Calculated properties

FePtPd<sub>3</sub>Ni<sub>3</sub> (P-4m2) (+2.25% shear strain between [001] and [100]) was studied in LDA (VWN), where its average DOS within approximately ±0.2 eV of the Fermi level equals 1.327 states/eV per atom, its spin polarization around the Fermi energy equals -63.78 % and its largest local magnetic moment (spin contribution) equals 3.125 μ_B.

RuTiS4 (Cmmm) (at 7.5 GPa) was studied in r2SCAN, where its average DOS within approximately ±0.2 eV of the Fermi level equals 0.556 states/eV per atom.